DFT results

PSG with a 1:8 P:Si atomic ratio (modeled as Si32P4O74), reaction P=O + H2 → P(H)-OH of one molecule with one P=O bond, attack on P at one representative 1.45 Å double bond whose O is attached to 1 P, with P–O distances of 1.45, 1.55, 1.58 and 1.58 Å around the attacked atom; r²SCAN+rVV10 (remark: barely checked against measurements; the glass is a bond-switching model; probably about 0.2 eV too low, to judge by coupled cluster on molecules); transition-state energy relative to the gas-phase molecule and pristine glass: 2.18 eV; ETS − E(lowest state of the molecule beside the bond): 2.32 eV
hexagonal BN, hydrogen at an interstitial site (H(i)), total magnetization (μB): 1 for q = 0, 0 for q = -1; HSE06 (remark: one charge is never the lowest (negative U); the carrier moves to other atoms on the way, and a lower barrier may exist; such barriers missed their lab check, and real ones can be far lower); hole capture barrier Eb (classical, CCD, initial charge state q = -1): 2.11 eV; Marcus hole-capture barrier, q = -1: 0.58 eV
ordered Mg0.5Zn0.5O [No. 26], substitutional cadmium on the magnesium site (Cd(Mg)), alloy with an ordered atomic arrangement; DD-RSH-CAM (remark: this charge state isn't settled); nearest-neighbor Cd-O distance (charge state +2): 2.04 angstrom; magnitude of the Cd displacement from its lattice site for defect charge +2: 0.50 angstrom
α-Al2O3, substitutional rhenium on the aluminum site (Re(Al)), total magnetization (μB): 1 for q = +3, 2 for q = +2; HSE06 + one-dimensional multiphonon theory (remark: from an extrapolated curve; the repulsion is overstated; such values missed their lab check badly, and real capture can be far faster); direct multiphonon-emission cross section for valence-band hole capture at 300 K, q = +2: 1.8e-21 cm²; direct multiphonon-emission cross section for valence-band hole capture at 150 K, q = +2: 5e-23 cm²; direct multiphonon-emission cross section for valence-band hole capture at 450 K, q = +2: 9.4e-21 cm²; nonradiative hole capture coefficient at 300 K, direct multiphonon emission, for a centre initially in charge state +2: 1.5e-14 cm³/s; Ea of the hole-capture cross-section σp(T) around 300 K (initial charge state q = +2): 0.11 eV
solid Cr(C10H12O2)(CO)3 (C10H12O2 has SMILES CC1(c2ccccc2)OCCO1), molecular solid crystallizing in P-1, primitive cell containing 2 formula units; r²SCAN-D4//rev-vdW-DF2 (remark: the same calculation in rev-vdW-DF2 missed its lab check on differences between like compounds); energy of sublimation in the static-lattice approximation: 114.9 kJ/mol; heat of sublimation at 298 K: 108.6 kJ/mol; D4 dispersion contribution to the static sublimation energy: 63.7 kJ/mol
amorphous SiOₓ with x = 1.5 (modelled as Si44O66), one HF molecule, at one cell's lowest site, centred 2.68 Å from the nearest atom of the undisturbed glass, closest contact H to O 1.73 Å, at rest; r²SCAN+rVV10 (remark: the glass is a bond-switching model); highest harmonic frequency of the guest (host atoms fixed): 3560 cm^-1; 2nd highest harmonic frequency from the guest-only partial Hessian: 710 cm^-1; 3rd highest guest harmonic frequency in the frozen-host approximation: 610 cm^-1; 4th highest harmonic vibrational wavenumber of the guest in the rigid glass: 180 cm^-1; 5th highest harmonic vibrational wavenumber of the guest in the rigid glass: 90 cm^-1; 6th highest harmonic vibrational wavenumber of the guest in the rigid glass: 80 cm^-1
wurtzite zinc monoxide [P63mc, hexagonal], substitutional Tc on the Zn site, charge +3, spin 1, about C3v symmetry, nucleus: O with 3 Zn at 1.97 Å and 1 Tc at 2.11 Å, 2.11 Å from the atom with the most spin; r²SCAN on HSE06 geometries; CQ(¹⁷O): -0.83 MHz; atomic spin population (Voronoi partitioning): 0.022 electrons
Re [No. 194], free-standing 0.72 nm thick (10-10) film, 6 atomic planes, both surfaces ending in Re 0.80 Å above the adjacent plane as cut; r2SCAN (remark: not checked against measurements); E − E_bulk per atom at 0 K: 0.801 eV/atom; effective surface energy γ_eff at 0 K (excess energy per nominal area): 3.13 J/m^2